* SrCuHfO₄ in I4mm, at 10 GPa: DFT (PBEsol) (V − V0)/V0 -5.679 %
* ScNbAs₂ in P-6m2, at 2.5 GPa: DFT (PBEsol) (V − V0)/V0 -1.923 %
* NbZr₃O₈ in P-4m2, at 1.5 GPa: DFT (PBEsol) (V − V0)/V0 -0.759 %
* Ge₃C in P3m1, at 12 GPa: DFT-LDA (V − V0)/V0 -9.552 %